First-principles data

* clean (100) surface of HfN, recoil ejection of Hf from the surface, kick along the outward normal to the Hf atom, which has 5 Hf-N bonds to the surface and lies 0.14 Å below the highest atom, 0.82 nm² cell at 0 K, one trajectory after a recoil of 10.5 eV: r2SCAN molecular dynamics force pulling the Hf back (at 16.08 fs) 2.19 eV/Å, force pulling the Hf back (at 32.89 fs) 4.30 eV/Å, force pulling the Hf back (at 49.74 fs) 5.72 eV/Å, force pulling the Hf back (at 72.19 fs) 3.49 eV/Å, force pulling the Hf back (at 103.07 fs) 1.46 eV/Å, force pulling the Hf back (at 136.75 fs) 1.26 eV/Å